First-principles data

L21 AlCo2Ta, point defect Nb_Al, substitution level 1/8 | DFT-r2SCAN | electronic DOS in a window of about ±0.4 eV centered on the Fermi energy 0.281 states/eV per atom | spin polarization near E_F 95.73 % | net magnetic moment of the simulation cell (spin only) 18 μ_B | maximum local spin moment 1.346 μ_B
NSb2Sr4 [I4/mmm, tetragonal] | DFT-PBEsol | mean atomic volume 30.3 Å3/atom
AgCu4Ni3 [Pmm2, orthorhombic] | DFT-r2SCAN | electronic DOS in a window of about ±0.4 eV centered on the Fermi energy 0.801 states/eV per atom | spin polarization near E_F -42.90 % | Hill-averaged shear modulus G_H 63.01 GPa | Young's modulus (Voigt–Reuss–Hill average) 168.2 GPa | maximum local spin moment 0.500 μ_B | Voigt-Reuss-Hill Poisson ratio ν_VRH 0.334
InLaZn [P63mc, hexagonal], point defect Sn_In, substitution level 1/8 | DFT-r2SCAN | electronic DOS in a window of about ±0.4 eV centered on the Fermi energy 0.389 states/eV per atom
CdHg3Zn2S6 [P3m1], neutral S-on-Hg antisite (site 3 of 3), 36-atom cell, from the pure elements | DFT-HSE06 | defect formation energy 2.52 eV
Cs2TcBr4I2 [I4/mmm], (100) surface, 3.9 Å film | rev-vdW-DF2 (remark: doubtful: the average over energy may be far from the value at the Fermi level itself, and can even change the other way) | electronic DOS in a window of about ±0.2 eV centered on the Fermi energy 1.819 states/eV per atom
Al2NiO4 [I41/amd, tetragonal], point defect Co_Ni, substitution level 1/4 | PBEsol+DMFT | long-time d-shell moment in the paramagnet (maximum over sites) 2.851 μ_B | maximum short-time (τ = 0) d-shell moment 2.876 μ_B
ordered Hf0.5Ti1.5NbC3 [C2/m, monoclinic], point defect B_C (site 2 of 2), substitution level 1/18 | MACE-MPA-0 (machine-learned potential) | ΔE_sub 0.73 eV
BaCoF6 [R-3m, rhombohedral] | DFT-PBEsol (remark: doubtful) | Hill-averaged shear modulus G_H 23.38 GPa | Young's modulus (Voigt–Reuss–Hill average) 61.69 GPa | C11 87.20 GPa | C12 41.53 GPa | C13 33.09 GPa | C33 126.4 GPa
Ca3Se4Sn, (110) thin film, ~12 Å thick ({100} of the parent cubic lattice) | DFT-r2SCAN | E_vac − E_VBM 4.16 eV
AgAuZr2 [P4/mmm, tetragonal], point defect C_i⁰, 32-atom supercell, referenced to the pure elements | DFT-HSE06 (remark: doubtful: it includes the strain energy of another functional's geometry) | defect formation energy -0.75 eV
Cu2Mg2Sc [P-1, triclinic] | DFT-PBEsol | Voigt-Reuss-Hill Poisson ratio ν_VRH 0.327 | speed of sound (longitudinal, polycrystalline) 5.072 km s⁻¹ | polycrystalline shear wave velocity 2.575 km s⁻¹ | elastic Debye temperature θ_D 327.4 K
Ga7LaZn5 [C2, monoclinic], point defect V_Ga⁰ (next to 5 Ga, 2 La and 5 Zn), 26-atom supercell, referenced to the pure elements | r²SCAN+rVV10 (remark: doubtful) | defect formation energy -0.13 eV
Ti5Ge2Si [Fmmm], neutral Si-on-Ti antisite (11-fold site), 32-atom cell | r²SCAN+SOC | electronic DOS in a window of about ±0.4 eV centered on the Fermi energy 0.903 states/eV per atom
CaCdGe [P4/nmm, tetragonal] | LAK | electronic DOS in a window of about ±0.4 eV centered on the Fermi energy 0.170 states/eV per atom
AsNbO5(100) surface [P4/n, tetragonal], 9.9-Å-thick slab | HSE12+SOC | EA 4.76 eV
MnNb4Ta3 [P4/mmm, tetragonal] | DFT-r2SCAN (remark: doubtful: the cells may be in different spin or electronic states, so their differences needn't come from the stated change) | electronic DOS in a window of about ±0.2 eV centered on the Fermi energy 1.044 states/eV per atom
IrMgP [P21/c, monoclinic] | DFT-HSE06 | electronic DOS in a window of about ±0.4 eV centered on the Fermi energy 0.128 states/eV per atom
AgMg6Rh(100) surface [I4/mmm, tetragonal], 9.1-Å-thick slab | DFT-PBEsol | surface energy per unit area 0.99 J/m2
ordered Mg0.875Zn0.125O [R-3m, rhombohedral] | DFT-HSE06 | calculated largest eigenvalue gap in the neighborhood of the Fermi level 5.418 eV | calculated E_gap (HOMO-LUMO) 5.418 eV
AlCoNb(100) surface [Pnma, orthorhombic], 9.0-Å-thick slab | DFT-r2SCAN | surface energy per unit area 2.54 J/m2
Ru5Si4Ti(110) surface [P4/mmm, tetragonal], 4.2-Å-thick slab | DFT-r2SCAN | electronic DOS in a window of about ±0.2 eV centered on the Fermi energy 0.739 states/eV per atom
Sc4GeS2 [P21/m], neutral Sc vacancy (next to 2 Ge, 3 S and 1 Sc), 28-atom cell | DFT-HSE06 | electronic DOS in a window of about ±0.4 eV centered on the Fermi energy 0.450 states/eV per atom
AgAu6In3(010) surface [P21/m, monoclinic], 4.6-Å-thick slab | DFT-HSE06 (remark: doubtful) | work function 4.38 eV
CaLa2ZrO6 [P21/c], (010) surface, 6.0 Å film | r²SCAN+D3(BJ)-ATM | E_vac − E_VBM 5.30 eV
N2ScTi2(010) surface [Immm, orthorhombic], 6.2-Å-thick slab | DFT-r2SCAN | surface energy per unit area 1.83 J/m2
GeInS3, point defect Cd_In in a sheet, substitution level 1/8 | r²SCAN+D3(BJ)-ATM (remark: doubtful: the cells may be in different spin or electronic states, so their differences needn't come from the stated change) | calculated largest eigenvalue gap in the neighborhood of the Fermi level 2.124 eV
MoP2 [Cmc21, orthorhombic], point defect Sb_Mo, substitution level 1/12 | DFT-HSE06 | ΔE_sub 5.70 eV
C4Hf2SiTi [P3m1, trigonal] | HISS | calculated energy gap 1.96 eV
Br6IrNaRb2 [P-3m1, trigonal] | DFT-HSE06 | mean atomic volume 35.0 Å3/atom
C4HfW3 [C2/m, monoclinic] | DFT-PBEsol | mean atomic volume 10.7 Å3/atom
AlV3 [Cmmm, orthorhombic] | DFT-r2SCAN | electronic DOS in a window of about ±0.2 eV centered on the Fermi energy 1.169 states/eV per atom | mean Fermi velocity ⟨v_F⟩ 2.755 10⁵ m/s